Calculated properties

| compound | space group | theory | remark | formation energy [eV atom⁻¹] |
|---|---|---|---|---|
| BaCaNbO$_6$Sc | F-43m | DFT-r2SCAN | - | -3.34 |
| ordered Sn$_{1.5}$GeSi$_{0.5}$N$_4$ | R3m | DFT-r2SCAN | doubtful: two programs disagree under PBEsol | -0.01 |
| Sc2HfGa | P4/mmm | DFT-PBEsol | - | -0.32 |
| RuTaV$_2$ | F-43m | rMS-RPBEl | - | -0.28 |
| CIn$_2$N$_2$O$_2$ | P6$_3$/mmc | SevenNet-l3i5 (machine-learned potential) | - | -0.68 |
| Mg$_3$Si$_2$Sr$_3$Zn | P-62m | DFT-HSE06 | doubtful: it includes the strain energy of another functional's geometry | -0.28 |
| ordered W$_{0.25}$Mo$_{0.75}$N | Pmm2 | MS2 | doubtful: it includes the strain energy of another functional's geometry | -0.27 |
| HfHgLaP$_3$ | P2$_1$/m | DFT-HSE06 | - | -0.94 |
| BaLuF5 | P4/mmm | DFT-r2SCAN | - | -4.31 |
| Co$_2$KP$_2$ | I4/mmm | DFT-r2SCAN | - | -0.60 |
| Li$_4$P$_2$Sr | R-3m | DFT (LDA) | - | -0.92 |
| B$_4$Cl$_3$FSe$_4$ | Amm2 | rVV10 | - | -0.68 |
| Al$_3$CoGe$_2$Sc$_3$ | P-62m | WC | - | -0.79 |
| BeS$_6$Zn$_5$ | P3m1 | DFT-r2SCAN | - | -1.01 |
| Hf$_4$RhZn | P4/mmm | TPSS | - | -0.41 |
| S$_3$SeVW | P3m1 | rVV10 | - | -0.83 |
| Al$_2$CuNi$_2$ | P3m1 | DFT (LDA) | - | -0.40 |
| LaLuPt$_2$ | Amm2 | optB86b-vdW | doubtful: it includes the strain energy of another functional's geometry | -1.20 |
| Mn2InGa | P4/mmm | DFT-PBEsol | - | 0.06 |
| Al$_3$In$_3$PSb$_5$ | P3m1 | DFT (LDA) | - | -0.13 |
| CuK$_4$O$_2$RbS | P4/mmm | DFT-PBEsol | - | -1.08 |
| NbPd$_3$V$_2$ | P4/mmm | MACE-MPA-0 (machine-learned potential) | - | -0.23 |
| GaNi$_8$ | I4/mmm | DFT-HSE06 | doubtful | -0.18 |
| AgGaIn$_2$ | Cm | BEEF-vdW | - | 0.05 |